Computed values

Task: estimate the GGA-PBEsol result for the (001) surface of Hf2TiC3 [Immm] (19.1 Å film).
Answer: γ_surf 3.8 J/m2

Q: What does GGA-PBE give for fergusonite yttrium orthoniobate(010) [C2/c, #15] (11.1-Å-thick slab)?
A: The electron affinity (EA) is 3.7 eV.

Task: estimate the optB86b-vdW result for a Cr atom occupying a W lattice site (CrW) in Ge2MoSi2W [P4mm, #99] (1/4 substitution).
Answer: electronic DOS in a window of about ±0.4 eV centered on the Fermi energy 0.203 states/eV per atom

Q: What does PET-OMat-S (machine-learned potential) give for a neutral Sr vacancy in double perovskite Sr2AlTaO6 [Fm-3m] (40-atom cell, from the pure elements)?
A: The energy of formation is 7.8 eV.

Q: What does PBE+D3(BJ) give for STeW [C2/m, #12]?
A: The average layer-to-layer distance is 6.687 angstrom.

Q: What does GGA-PBEsol give for a neutral Ge monovacancy (VGe) in zinc-blende GeSi (32 atoms per supercell) (remark: doubtful: the moment doesn't fit the electron count, so bands are partly filled on this k-mesh)?
A: The total spin moment per cell is 0.667 μ_B and the maximum atom-resolved spin moment is 0.038 μ_B.

Q: What does GGA-PBEsol give for copper indium oxide(11-20) [P3m1, #156] (6.9-Å-thick slab)?
A: The γ_surf is 0.7 J/m2.

Task: estimate the GGA-PBEsol result for Cu2KO4Rb [Amm2, #38].
Answer: formation energy from the elements -1.1 eV atom⁻¹

Q: What does GGA-PBE give for a sheet of nickel phosphorus triselenide (remark: not the ground state)?
A: The magnetic moment is 0.3 μ_B/atom.

Task: estimate the PBE+D3(BJ) result for HgLu4MgS8 [F-43m, #216].
Answer: effective mass of electrons 0.18 m_0

Q: What does GGA-PBE give for CdHg2S8Zn5 [Pm, #6] (remark: doubtful: it includes the strain energy of another functional's geometry)?
A: The formation energy from the elements is -0.6 eV atom⁻¹.

Q: What does PET-OMat-S+D3(BJ) (machine-learned potential) give for a neutral Ti monovacancy (VTi) in C2SiTi [R3m, #160] (28 atoms per supercell, pure elements as reference)?
A: The energy of formation is 7.0 eV.